orthorhombic Mn1 Rb1 Se3 Y1 (Cmcm) / r²SCAN+rVV10 / electrons per atom (filled shells, Rb 4p) 6.0 / band centre from the valence band top (filled shells, Rb 4p) -10.53 eV / electrons per atom (filled shells, Y 4d) 1.8 / electrons per atom (filled shells, Mn 3d) 5.4 / band centre from the valence band top (filled shells, Mn 3d) -2.49 eV / electrons per atom (filled shells, Se 4p) 4.9